DFT results

GePb3 in P-4m2 | PET-MAD-S 1.6 (machine-learned potential) | bulk modulus K: 37 GPa
CuPt-ordered InGaSb2 in R3m, -2% biaxial strain in the (0001) plane | PBEsol | E_strained − E_unstrained: 8.158 meV/atom | avg. in-plane stress (+ = tension): -2.087 GPa
Al3PAs2 in P3m1, +1.5% biaxial strain in the (0001) plane | WC | volume: 22.6 A^3/atom
CoVO4 in Cmmm | PET-OMat-S (machine-learned potential) (remark: without LO-TO splitting) | top zone-centre optical mode: 684 cm-1